Simulation summary

- InGaZnO4 (No. 10), Li_Zn, Ga and Zn ordered in rows, charge 0, spin 1/2, about C1 symmetry, nucleus: Li with 4 O at 1.95 to 2.03 Å, part of the defect, 2.03 Å from the atom with the most spin: PBEsol on HSE06 geometries contact hyperfine coupling to the lithium-7 nucleus -1.88 MHz, dipolar HFCC A_dip of ⁷Li (A∥ = A_iso + 2A_dip) 1.50 MHz, e²qQ/h for ⁷Li -0.08 MHz, Voronoi spin population of the atom -0.003 electrons
- BaMgGe (P4/nmm), r2SCAN structure: r²SCAN (remark: its Fermi surface is small, so slight doping could change this greatly) G/A (ballistic) across (001) 0.0312 ×10¹⁵ S/m², G/A (ballistic) across (100) 0.0524 ×10¹⁵ S/m², G/A (ballistic) across (110) 0.0501 ×10¹⁵ S/m², G/A (ballistic) across (101) 0.0473 ×10¹⁵ S/m², G/A (ballistic) across (111) 0.0484 ×10¹⁵ S/m²
- an O vacancy near the interface of amorphous Al2O3 on amorphous InGaZnO4, 1.5 Å into the amorphous InGaZnO4 from interface 1, total charge +2, reaction: H in the O vacancy + H on a nearby anion → the vacancy + H2: HSE06 (remark: one path at one site in one model; the products have a lower arrangement; not checked against measurements) reverse activation energy 0.08 eV, energy of reaction (final minus initial state) 1.31 eV
- fluorinated (-111) surface of monoclinic HfO2 with 18.3 fluorine atoms per square nanometer, one impact of a neutral 25 eV Ar atom, incident along the normal, aimed at a point 0.1 Å from the highest atom, which is F, on a line that passes 0.08 Å from F 1.8 Å above the top and 0.69 Å from Hf at the top, slab at 0 K: r2SCAN molecular dynamics (remark: not checked against measurements; the total energy wasn't well conserved; one trajectory, not a mean) exit energy of the reflected Ar 0.34 eV, fraction of incident energy retained by the reflected Ar 1.4 %
- Cu adatom on a pseudomorphic monolayer of Zn on Cu(100): transition-state theory on PBEsol with r2SCAN+rVV10's prefactor (remark: not checked against measurements; the added element's arrangement is assumed) adatom hop rate per path along the easy diffusion direction at 25 °C 2.8e+09 s⁻¹, adatom hop rate per path along the easy diffusion direction at 100 °C 1.2e+10 s⁻¹, adatom hop rate per path along the easy diffusion direction at 250 °C 5.9e+10 s⁻¹, adatom hop rate per path along the easy diffusion direction at 400 °C 1.5e+11 s⁻¹
- TaNiGe (No. 62), r2SCAN structure, axes b < a < c: r2SCAN+SOC ρ₀λ product along a (constant mean free path approximation) 14.2 ×10⁻¹⁶ Ω m², ρ₀λ product along b (constant mean free path approximation) 24.0 ×10⁻¹⁶ Ω m², ρ₀λ product along c (constant mean free path approximation) 24.7 ×10⁻¹⁶ Ω m², ρλ product (constant mean free path, from the direction-averaged conductivity) 19.7 ×10⁻¹⁶ Ω m²
- polar orthorhombic (Pca21) Hf0.5Zr0.5O2 with Si on 6.25% of the cation sites, (001) film at -2% biaxial strain, one quasi-random Hf15Zr15Si2O64 cell, lowest unconstrained path found for polarization reversal in 32 formula units: r2SCAN+rVV10 (remark: not checked against measurements; the path passes a structure below both polar states) energy barrier to polarisation reversal, ΔEb 1.6 meV per formula unit
- amorphous SiO2 bearing 4.1 silicon-bound CH3 groups per square nanometer, C atom (in a molecule with no bond to the surface; bonded to 3 H and C; one of 4 alike) of intact adsorbed SiH2(NEt2)2, coverage 0.69 per nm²: r2SCAN on r2SCAN+rVV10 geometries (remark: one small patch, and a learned potential made the glass) net Bader charge of the carbon atom in the ground state 0.12 e, QTAIM charge of C in the presence of the core hole, including the hole's charge -1.07 e, ΔN_Bader of the adsorbate (core-hole state minus ground state, overestimates charge transfer) 0.05, spread of the C 1s initial-state shifts across like atoms (highest minus lowest) 0.34 eV
- reaction Ru(EtCp)(dmpd)* → Ru(cyclo[C(CHCH3)CHCHCHCH])(dmpd)* + H* on Ru(10-11), dmpd: 2,4-dimethylpentadienyl: rev-vdW-DF2 (remark: this method puts whole depositions too far uphill; close to its periodic image, so may depend on the cell's size) ΔE of reaction with adsorbates at infinite separation -3.06 eV
- Mn_4 on NH-terminated TiN(111), NH filling every site of the next N layer, lowest form found, unreacted with the surface: RPBE (remark: the same calculation in r2SCAN+rVV10 missed its lab check; rests on an intact structure that is metastable against reacting with the surface; an idealized termination) binding energy per atom relative to isolated adatoms (positive = bound) 0.19 eV, detachment energy of one atom to an isolated adatom 0.41 eV, cohesive energy per atom of the adsorbed cluster, including its bonding to the surface, vs. free atoms (positive = bound) 1.73 eV, ΔE of fission into supported clusters of size 2 and 2 0.48 eV
- SiMe4 adsorbed on bare anatase TiO2(101), coverage 0.86 per nm², intact: ωB97M-V//r2SCAN+rVV10 (remark: not checked against measurements) Ead (negative values indicate attraction to the surface) -0.69 eV
- reaction of aqueous H3PO4 with Ga(OH)2(H2O)-OIn(OH)2(H2O) (a model cluster for oxides of In, Ga, Zn or Sn, including IGZO and ITO) that breaks the Ga-O bond, 3 further explicit waters, etchant at 1 mol/L, a path on which the metal first binds the new group: ωB97M-V/C-PCM//B3LYP-D4 (remark: this method missed its lab check; includes the metal's uptake of water; the metal may hold too few waters; forms with a further bridge, which can be much lower, were left out) Gibbs free energy of association of the separated reactants into the reactant complex at 25 °C -63.7 kJ/mol, G(TS1) − G(separated reactants) for Ga–O bond formation with H transfer at 25 °C -49.0 kJ/mol, relative Gibbs energy ΔG of the intermediate (bond uncleaved, incoming non-water group bound to the metal, 25 °C, separated reactants as zero) -79.2 kJ/mol, Gibbs energy of the Ga–O cleavage transition state (TS2) at 25 °C measured from the reactants at infinite separation -43.2 kJ/mol, Gibbs energy ΔG of the post-reactive complex relative to the reactants at infinite separation (25 °C) -58.8 kJ/mol
- O vacancy close to the interface of polar 4H-SiC surfaces with nitrided SiO2, 4.6 Å into the amorphous SiO2 from interface 1, the Si face, (0001), of 4H-SiC against nitrided SiO2, at a site bonded to 2 Si: HSE06 (remark: one site in one model; this method missed its lab check) A_iso(29Si) of the atom with the highest spin population, q = -1 -987.5 MHz
- diamond cubic Si (Fd-3m), Sb on Si's site next to Zn on Si's site, charge 0, spin 1/2, about Cs symmetry, nucleus: Si with 4 Si at 2.36 to 2.37 Å, 3.81 Å from the atom with the most spin, mean of 2 alike: HSE06 (remark: probably depends on the cell's size; the isotropic part lacks core polarization) Fermi-contact hyperfine coupling a for silicon-29 -10.8 MHz, axial spin-dipolar term b of the ²⁹Si A-tensor (A∥ = a_iso + 2b) -4.41 MHz
- an isolated pair of neutral Si and Ba atoms, lowest electronic state found, classical scattering by the repulsive part of the potential, by centre-of-mass energy: scalar-relativistic MP2 (remark: not checked against measurements) transport cross section at 100 eV 4.70 Å², transport cross section at 300 eV 2.67 Å²
- polar Pca2₁ Hf0.5Zr0.5O2 containing La on 6.25% of cation sites together with compensating O-site vacancies on 1.56% of O sites, (111) film at -2% biaxial strain, one quasi-random Hf15Zr15La2O63 cell, uniform polarization reversal through the tetragonal structure: r2SCAN+rVV10 mean anion–cation relative displacement 0.529 angstrom, average dynamical charge per anion along the switching path -1.97 e